DFT results

Cd4HgSeTe4 [Imm2]; PBEsol; shear modulus (Hill average): 14.16 GPa; Young's modulus (Hill average): 38.28 GPa; Poisson's ratio (Hill average): 0.351; longitudinal speed of sound in a polycrystal: 3.146 km/s; transverse speed of sound in a polycrystal: 1.507 km/s; elastic Debye temperature: 157.3 K
CoPtNi3 [I4mm]; EAM (force field); shear modulus (Hill average): 62.44 GPa; Young's modulus (Hill average): 168.3 GPa; elastic constant C11: 287.2 GPa; elastic constant C12: 114.9 GPa; elastic constant C13: 163.2 GPa; elastic constant C33: 204.5 GPa
TaMoCo5Pt [Amm2]; SevenNet-l3i5 (machine-learned potential); shear modulus (Hill average): 55.14 GPa; Young's modulus (Hill average): 154.2 GPa; Poisson's ratio (Hill average): 0.398
Rb8K4As3P [Imm2]; MACE-MPA-0 (machine-learned potential); shear modulus (Hill average): 7.28 GPa; Young's modulus (Hill average): 18.68 GPa; highest zone-centre vibration of the computed cell: 156.8 cm⁻¹; energy of mixing from Rb2KAs and Rb2KP in the P63/mmc structure: 0.473 meV/atom; Poisson's ratio (Hill average): 0.283; longitudinal speed of sound in a polycrystal: 2.941 km/s
Fe2MnSnN [P4/mmm]; PBEsol (remark: doubtful); shear modulus (Hill average): 72.73 GPa; Young's modulus (Hill average): 193.2 GPa; elastic constant C11: 338.0 GPa; elastic constant C12: 113.8 GPa; elastic constant C13: 111.1 GPa; elastic constant C33: 334.4 GPa
Mg3La4Ge [P4/mmm]; PET-MAD-S 1.6 (machine-learned potential); shear modulus (Hill average): 18.85 GPa; Young's modulus (Hill average): 49.05 GPa; elastic constant C11: 61.78 GPa; elastic constant C12: 39.92 GPa; elastic constant C13: 29.34 GPa; elastic constant C33: 53.22 GPa
PbGeTeO6 [P312]; SevenNet-0 (machine-learned potential); shear modulus (Hill average): 40.87 GPa; Young's modulus (Hill average): 107.3 GPa; elastic constant C11: 199.5 GPa; elastic constant C12: 91.66 GPa; elastic constant C13: 54.95 GPa; elastic constant C33: 110.0 GPa
Ti2CoPd [P4/mmm]; MACE-MPA-0 (machine-learned potential); shear modulus (Hill average): 37.27 GPa; Young's modulus (Hill average): 102.2 GPa; elastic constant C11: 178.6 GPa; elastic constant C12: 84.31 GPa; elastic constant C13: 119.6 GPa; elastic constant C33: 217.4 GPa
Ta3Nb4N7 [P3m1]; MACE-MPA-0 (machine-learned potential); shear modulus (Hill average): 173.0 GPa; Young's modulus (Hill average): 454.2 GPa; elastic constant C11: 665.2 GPa; elastic constant C12: 278.1 GPa; elastic constant C13: 240.6 GPa; elastic constant C33: 787.9 GPa
Cr4Fe8AlGa3 [P-43m]; MACE-MPA-0 (machine-learned potential); shear modulus (Hill average): 47.10 GPa; Young's modulus (Hill average): 127.2 GPa; highest zone-centre vibration of the computed cell: 330.5 cm⁻¹; energy of mixing from CrFe2Al and CrFe2Ga in the F-43m structure: 2.672 meV/atom; Poisson's ratio (Hill average): 0.350
BaSr5N3H3 [P31m]; HSE06; shear modulus (Hill average): 21.69 GPa; Young's modulus (Hill average): 54.85 GPa; energy of mixing from Ba2NH and Sr2NH in the P-3m1 structure: 3.049 meV/atom; Poisson's ratio (Hill average): 0.265; longitudinal speed of sound in a polycrystal: 3.991 km/s; transverse speed of sound in a polycrystal: 2.259 km/s
InAlPSb [P3m1]; PET-MAD-S 1.6 (machine-learned potential); shear modulus (Hill average): 28.01 GPa; Young's modulus (Hill average): 72.14 GPa; elastic constant C11: 96.44 GPa; elastic constant C12: 41.58 GPa; elastic constant C13: 28.61 GPa; elastic constant C33: 119.8 GPa